DFT results

CsGeS₂Se (space group P1); DFT (PBEsol); atomic volume 30.6 Å^3/atom
1T-ZrS2 (space group P-3m1); r2SCAN+D3(BJ); maximum zone-centre phonon frequency ω_max of the modelled cell 330.3 1/cm
Ge₂SSe₂Te (space group P3m1); r2SCAN meta-GGA; electronic DOS in a window of about ±0.2 eV centered on the Fermi energy 0.329 states/eV per atom
Tl2PdHgCl6 (space group C2/m), +3% shear strain between [001] and [010]; r2SCAN meta-GGA; calculated lowest direct band-gap energy E_dir 1.755 eV